{"compound": "rhombohedral InGa2BAs4", "space_group": "R3m, No. 160", "method": "r2SCAN", "volume per atom [Å^3/atom]": 22}
{"compound": "tetragonal Sc2SiO5", "space_group": "I41/amd, No. 141", "method": "PET-MAD-S 1.6 (machine-learned potential)", "lowest optical-branch frequency at the BZ center (negative for an imaginary mode) [cm⁻¹]": 116.9, "average lattice thermal conductivity at room temperature [W/m-K]": 9.558, "in-plane (⊥ c) lattice thermal conductivity at room temperature [W/m-K]": 11.47, "c-axis κ_lat at room temperature [W/m-K]": 5.726, "Tr(κL)/3 at room temperature with zero isotopic mass variance [W/m-K]": 9.568, "experimental value": "Sc2SiO5 (monoclinic C2/c): thermal conductivity = 7.5 W/(m K) (single crystal, 303 K, undoped)"}
{"compound": "1T-VSe2", "space_group": "P-3m1", "system": "-0.8% biaxial strain in the (0001) plane", "method": "r²SCAN+D3(BJ)", "lowest optical-branch frequency at the BZ center (negative for an imaginary mode) [cm⁻¹]": 129.5}
{"compound": "cubic Cu3PS4", "space_group": "P-43m, No. 215", "method": "PET-MAD-S 1.6 (machine-learned potential)", "remark": "without LO-TO splitting", "highest-frequency Γ mode without LO–TO splitting [cm⁻¹]": 439, "experimental value": "Cu3PS4 (Pmn21): highest zone-centre phonon = 539 cm⁻¹ (298 K, A' mode, IR and Raman)"}
{"compound": "tetragonal Na2SrMgBi2", "space_group": "P-4m2, No. 115", "method": "PBEsol", "formation energy [eV per atom]": -0.5}
{"compound": "NbNi3", "space_group": "Pmmn", "system": "+1.6% biaxial strain in the (010) plane, other dimensions held", "method": "r2SCAN", "lowest optical-branch frequency at the BZ center (negative for an imaginary mode) [cm⁻¹]": 132.2}
{"compound": "Cu2ZnGeTe3S", "space_group": "Cm", "method": "r2SCAN", "maximum zone-centre vibrational frequency of the computational cell [cm⁻¹]": 301.2, "formation energy referenced to the I-42m phases of Cu2ZnGeTe4 and Cu2ZnGeS4 [meV/atom]": 28.11}
{"compound": "rhombohedral HgZnSSe", "space_group": "R3m, No. 160", "system": "-1% biaxial strain in the (0001) plane", "method": "r2SCAN", "relative change in the (0001) interplanar spacing [%]": 0.763}
{"compound": "trigonal CdZn5S4Se2", "space_group": "P3m1, No. 156", "system": "+2.25% shear strain between [11-20] and [1-100]", "method": "PBEsol", "remark": "without LO-TO splitting", "highest-frequency Γ mode without LO–TO splitting [cm⁻¹]": 332}
{"compound": "trigonal RbHgInF6", "space_group": "P312, No. 149", "method": "WC", "remark": "doubtful: it includes the strain energy of another functional's geometry", "formation energy [eV per atom]": -2.2}
{"compound": "monoclinic Ba2TaNbO7", "space_group": "Cm, No. 8", "method": "r2SCAN", "effective mass of electrons [m₀]": 0.56}
{"compound": "orthorhombic CoGe", "space_group": "Pnma, No. 62", "system": "-3% biaxial strain in the (010) plane", "method": "r2SCAN", "volume per atom [Å^3/atom]": 13}
{"compound": "monoclinic Sc2ZrPdPt2", "space_group": "C2/c, No. 15", "system": "-1% biaxial strain in the (001) plane", "method": "SevenNet-0 (machine-learned potential)", "remark": "without LO-TO splitting", "highest-frequency Γ mode without LO–TO splitting [cm⁻¹]": 198}
{"compound": "orthorhombic Ba2CuAgGe6", "space_group": "Amm2, No. 38", "method": "MACE-MPA-0 (machine-learned potential)", "formation energy [eV per atom]": -0.3}
{"compound": "Sc2O2S", "space_group": "P-3m1", "method": "PBEsol", "remark": "without LO-TO splitting", "highest-frequency Γ mode without LO–TO splitting [cm⁻¹]": 506}
{"compound": "hexagonal BaCdPb", "space_group": "P63/mmc, No. 194", "method": "mBEEF", "formation energy [eV per atom]": -0.6}
{"compound": "Ge2Sn4SiC", "space_group": "Amm2", "system": "+0.8% uniaxial strain along [100]", "method": "r2SCAN", "remark": "without LO-TO splitting", "highest-frequency Γ mode without LO–TO splitting [cm⁻¹]": 490}
{"compound": "tetragonal Ba3CaSe4", "space_group": "P4/mmm, No. 123", "system": "-4.5% uniaxial strain along [110]", "method": "HSE06", "theoretical electronic band gap [eV]": 2.6}
{"compound": "tetragonal CaZnAsF", "space_group": "P4/nmm, No. 129", "method": "PBEsol", "effective mass of electrons [m₀]": 0.24}
{"compound": "monoclinic Hf4SiGe3", "space_group": "Pm, No. 6", "method": "r2SCAN", "DOS within ~0.4 eV of EF [states/eV per atom]": 0.253, "maximum zone-centre vibrational frequency of the computational cell [cm⁻¹]": 347.6, "formation energy referenced to the Pnma phases of HfGe and HfSi [meV/atom]": 5.389}
{"compound": "tetragonal BaCdCu2Zn", "space_group": "I-4m2, No. 119", "system": "on the lattice of BaCdAu2Zn", "method": "PBEsol", "remark": "doubtful: it relaxed to a cell whose proportions differ from the given one's by over 8%", "DOS within ~0.2 eV of EF [states/eV per atom]": 0.457}
{"compound": "trigonal PbZnSnS3", "space_group": "P3m1, No. 156", "system": "on the lattice of PbCdSnS3", "method": "vdW-DF-cx", "theoretical lowest direct band-gap energy E_dir [eV]": 0.602}
{"compound": "Zn6S2SeTe3", "space_group": "P3m1", "method": "r2SCAN", "theoretical lowest direct band-gap energy E_dir [eV]": 0.787}
{"compound": "rhombohedral MgSc2N", "space_group": "R-3m, No. 166", "method": "optB86b-vdW", "DOS within ~0.2 eV of EF [states/eV per atom]": 0.694, "mean carrier speed at the Fermi energy [10⁵ m/s]": 2.550}